DFT results

- Mn₅Si₃ (space group P6₃/mcm, no. 193), antimony dopant on a silicon site, 16.7% Sb: DFT-PBEsol D(E) averaged from about 0.4 eV below to about 0.4 eV above EF 0.887 states/eV per atom, spin polarization near the Fermi level 2.24 %, total magnetization of the cell 20.93 μB, highest spin moment of any atom 3.168 μB
- Ga₄As₃Bi (space group C2, no. 5), aluminum dopant on a gallium site (next to 2 As and 2 Bi), 1 in 24: CAM-B3LYP (remark: doubtful) calculated widest band gap in the vicinity of the Fermi level 1.743 eV, calculated electronic gap between occupied and empty levels 1.743 eV
- ZrPtGe (space group P6₃mc, no. 186): optPBE-vdW D(E) averaged from about 0.2 eV below to about 0.2 eV above EF 0.262 states/eV per atom
- MoRh₇ (space group Fm-3m, no. 225), neutral molybdenum on the rhodium site (next to 2 Mo and 10 Rh), 32-atom cell, Rh-rich: N12 (remark: doubtful: it includes the strain energy of another functional's geometry) formation energy E_f 0.37 eV
- Mg₂Cd₃Se₄Te (space group Cm, no. 8): DFT-PBEsol mean atomic volume 28.8 Å³/atom
- MgPbS₂ (space group C2/m, no. 12): DFT-PBEsol lowest Γ-point phonon frequency excluding acoustic modes (imaginary reported as negative) 39.06 1/cm
- CaLa₂ZrO₆ (space group R-3, no. 148): MACE-MPA-0 (machine-learned potential) mean atomic volume 15.4 Å³/atom
- Hg2Zn2SeTe3 (space group P-4m2), V substituting for Zn, 1 in 8: DFT (LDA) total magnetization of the cell 2.926 μB, highest spin moment of any atom 2.972 μB
- Cd2SeTe (space group Pmc21), Sb substituting for Se, 1 in 8: DFT-r2SCAN lattice parameter along the a axis 4.526 angstrom, b lattice parameter 7.701 angstrom, c 7.413 angstrom, average distance from the dopant site to its 4 nearest neighbors 2.796 angstrom, relative change in mean atomic volume 1.105 %
- MgHgTe2 (space group Pmn21), Ag substituting for Hg, 1 in 8: DFT-r2SCAN lattice parameter along the a axis 4.601 angstrom, b lattice parameter 9.168 angstrom, c 6.513 angstrom, average distance from the dopant site to its 4 nearest neighbors 2.774 angstrom, relative change in mean atomic volume -0.767 %
- NaAgMnTe₂ (space group P3m1, no. 156): DFT-r2SCAN total magnetization of the cell 30 μB, highest spin moment of any atom 4.540 μB
- TiTaNi₂Si₂(010) (space group Amm2, no. 38), 7.9 Å film: MVS vacuum work function 4.50 eV